Simulation summary

According to WC, SrRuHgH6 (space group R3m) has a calculated band gap of 2.15 eV. According to MS2, CaPbHf2O6 (space group Imm2) (+3% biaxial strain in the (100) plane) has a calculated band gap of 3.22 eV. According to DFT-HSE06, ordered LiBa0.5Ca0.5Sb (space group P-3m1) has a calculated band gap of 0.77 eV. According to HISS, HfTaTi3Ir (space group R3m) has a calculated band gap of 0.00 eV. According to HISS, TiAgZnGa (space group P4mm) has a calculated band gap of 0.00 eV. According to GW (G0W0 from PBE), AlVO4 (space group F-43m) (under 6 GPa) has a calculated band gap of 6.71 eV. At the MS-B86bl level, Pd3FeAg2 (space group P4/mmm) shows a calculated band gap of 0.00 eV. At the DFT-HSE06 level, ZrSnO4 (space group Cmmm) (1/1 superlattice) shows a calculated band gap of 3.91 eV. At the DFT-PBEsol level, V3CrB2 (space group Fmm2) shows a calculated band gap of 0.00 eV. At the DFT-PBEsol level, SrZrAu2Zn2 (space group P-3m1) shows a calculated band gap of 0.00 eV. According to HISS+SOC, TiMo3Si2C6 (space group P3m1) (uniaxial strain ∥ [0001]: +1.5%, transverse dimensions constant) has a calculated band gap of 0.00 eV. At the LDA (VWN) level, Rb2KTlI4 (space group P2/m) (-1.2% [100] uniaxial strain) shows a calculated band gap of 3.25 eV. According to DFT-HSE06, ZrGe (space group Cmcm) (-3% isotropic strain within the (001) plane) has a calculated band gap of 0.00 eV. Experimentally, unstrained ZrGe (Pnma) has a band gap of 0 eV (metallic, no gap). At the MS0 level, Al3B2As5 (space group Imm2) shows a calculated band gap of 1.26 eV. According to TPSSh, Rb3AuSeS (space group R3c) has a calculated band gap of 3.08 eV. At the AM05 level, ZrGe5N8 (space group R-3m) shows a calculated band gap of 0.89 eV. According to HSEsol+SOC, AgZn2GaTe4 (space group I-42m) has a calculated band gap of 1.28 eV. According to DFT-HSE06, MoCu (space group Pmma) (on the lattice of MoPt) has a calculated band gap of 0.00 eV. At the B1WC level, ThOHI (space group R-3m) shows a calculated band gap of 3.82 eV. According to AM05, In2SiGeO7 (space group P21) has a calculated band gap of 2.35 eV. According to EV93, MgTe (space group Cm) has a calculated band gap of 3.10 eV. Experimentally, MgTe (phase not stated) has a band gap of 3.5 eV (approximate). At the QSGW level, ZnHfN2 (space group I-42d) (+2.4% isotropic strain within the (001) plane) shows a calculated band gap of 3.77 eV. At the DFT-HSE06 level, PtCu3 (space group R-3m) (with the lattice vectors of PtNi3) shows a calculated band gap of 0.00 eV. When unstrained PtCu3 (disordered fcc (A1), Fm-3m) is measured, the band gap is 0 eV (metallic, no gap). According to revM11, ordered Mg0.5Zn0.5ThN2 (space group Pmm2) has a calculated band gap of 6.30 eV.